First-principles data

Calculations on the reaction O-H* + O-MoOCl3* → (O)2MoOCl2* + HCl (later ligand exchange; following O-H* + MoOCl4 → O-MoOCl3* + HCl; the grafted Mo is bonded to one O and one OH of the surface) on a-SiO₂ surface, OH coverage 4.1 nm⁻² (1.45 nm² surface cell) with transition-state theory on ωB97M-V//r²SCAN+rVV10 with a CCSD(T) cluster correction (remark: r2SCAN+rVV10 missed its lab check on barriers; one patch of a glass that a learned potential made) yield a log10 of the rate constant in s⁻¹ at 100 °C of -2.7, a log10 of the rate constant in s⁻¹ at 200 °C of 0.5, a log10 of the rate constant in s⁻¹ at 300 °C of 2.6 and a log10 of the rate constant in s⁻¹ at 400 °C of 4.0.

With transition-state theory on RPBE//r²SCAN+rVV10, we obtain for the reaction N-BCl2* + N2H4 → N-BCl(NHNH2)* + HCl (co-reactant's ligand exchange; following N-H* + BCl3 → N-BCl2* + HCl; the grafted B is bonded to one NH of the surface) on β-Si₃N₄(0001) surface with 6.0 NH₂/nm² and 6.0 NH/nm² (1.50 nm² surface cell) (remark: r2SCAN+rVV10 missed its lab check on barriers; the products lie above the transition state) a log10 of the rate coefficient in s⁻¹ for crossing the barrier out of the adsorbed state at 400 °C of 8.3.